Calculated properties

1. N on O's site in amorphous InGaZnO4 of low density (4.75 g/cm³), at an O site originally bonded to In at 2.11 Å, In at 2.14 Å, In at 2.26 Å: HISS (remark: a learned potential made the glass; not checked against measurements, and a related check on crystals missed; a single hole may be bound too weakly; one site in one model) effective Hubbard correlation energy U of the defect 0.91 eV